{"compound": "CaHfF6", "space_group": "Fm-3m", "method": "LDA", "remark": "without LO-TO splitting", "top optical phonon [cm-1]": 656}
{"compound": "Mo4S7Se", "space_group": "Cm", "method": "r²SCAN+D3(BJ)", "remark": "without LO-TO splitting", "top optical phonon [cm-1]": 471}
{"compound": "AuCu2In2PdZr2", "space_group": "P-4m2", "method": "MACE-MPA-0 (machine-learned potential)", "remark": "without LO-TO splitting", "top optical phonon [cm-1]": 174}
{"compound": "L12 zirconium trialuminide", "space_group": "Pm-3m", "method": "PET-OMAD-S (machine-learned potential)", "remark": "without LO-TO splitting", "top optical phonon [cm-1]": 313}
{"compound": "As4Cd2SiSn", "space_group": "I-4", "method": "GGA-PBEsol", "remark": "without LO-TO splitting", "top optical phonon [cm-1]": 367}
{"compound": "BrHSTl2", "space_group": "P21/m", "system": "+2% uniaxial strain along [100], other dimensions held", "method": "GGA-PBEsol", "remark": "without LO-TO splitting", "top optical phonon [cm-1]": 2486}
{"compound": "ReRh2", "space_group": "Cmcm", "method": "HSE", "remark": "without LO-TO splitting", "top optical phonon [cm-1]": 266}
{"compound": "Al2AsIn3Sb4", "space_group": "R3m", "system": "+2% biaxial strain in the (10-10) plane", "method": "vdW-DF2", "remark": "without LO-TO splitting", "top optical phonon [cm-1]": 298}
{"compound": "zinc silicon diarsenide (ZnSiAs2)", "space_group": "R3m", "system": "+2% biaxial strain in the (11-20) plane", "method": "optB88-vdW", "remark": "without LO-TO splitting", "top optical phonon [cm-1]": 390}
{"compound": "Ge5S2SnTe4", "space_group": "Cm", "method": "PET-MAD-S 1.6 (machine-learned potential)", "remark": "without LO-TO splitting", "top optical phonon [cm-1]": 221}
{"compound": "AsB2In2Sb3", "space_group": "P-4m2", "method": "r²SCAN", "remark": "without LO-TO splitting", "top optical phonon [cm-1]": 521}
{"compound": "Zn2SiO4", "space_group": "I-42m", "method": "GGA-PBEsol", "remark": "without LO-TO splitting", "top optical phonon [cm-1]": 894}
{"compound": "CdHgSeTe", "space_group": "Pm", "system": "+0.8% uniaxial strain along [001]", "method": "N12", "remark": "without LO-TO splitting", "top optical phonon [cm-1]": 164}
{"compound": "Sb2SiZn", "space_group": "I-42d", "system": "-0.5% biaxial strain in the (100) plane", "method": "SevenNet-0+D3(BJ) (machine-learned potential)", "remark": "without LO-TO splitting", "top optical phonon [cm-1]": 323}
{"compound": "BaIrNiCu", "space_group": "R3m", "system": "+0.8% biaxial strain in the (0001) plane", "method": "HSE", "remark": "without LO-TO splitting", "top optical phonon [cm-1]": 227}
{"compound": "Zr2Co", "space_group": "I4/mcm", "method": "HSE", "remark": "without LO-TO splitting", "top optical phonon [cm-1]": 212}